At the PBEsol level, Na2HgSnSeS3 (P1) shows a vL (polycrystal) of 3.013 km/s, a S-wave velocity of the polycrystalline material of 1.328 km/s and a Debye temperature from elastic constants of 147.9 K.

At the LDA level, CdI2-type GeI2 (P-3m1, no. 164) shows a lowest zone-centre optic mode frequency (negative when imaginary) of 87.50 1/cm.

According to HSE06, Hf2AuB2 (Cmmm) (remark: doubtful: it includes the strain energy of another functional's geometry) has an E_form of -0.79 eV per atom.

At the SevenNet-l3i5 (machine-learned potential) level, PbCr2O6 (P-31m) (remark: doubtful: it relaxed to a cell whose proportions differ from the given one's by over 8%) shows a second-order elastic constant C11 of 79.58 GPa, a second-order elastic constant C12 of 221.0 GPa, a second-order elastic constant C13 of 85.30 GPa, a second-order elastic constant C33 of 161.6 GPa and a second-order elastic constant C44 of -32.40 GPa.

At the LAK level, ZrMo2N (P4/nmm) (remark: doubtful: it includes the strain energy of another functional's geometry) shows an E_form of -0.89 eV per atom.

According to LDA, orthorhombic WOF3 (Cmcm, no. 63) (+2.4% (100) biaxial strain) has a density of states N(E) averaged over approximately EF ± 0.2 eV of 0.869 states/eV per atom.

According to HSE06, orthorhombic In2TaAsO8 (Cmmm, no. 65) has an E_form of -1.82 eV per atom.

At the HSE06 level, cubic PtAlSn (F-43m, no. 216) (remark: doubtful: it includes the strain energy of another functional's geometry) shows an E_mix (ref. PtSn2 and PtAl2, both Fm-3m) of -14.16 meV atom⁻¹.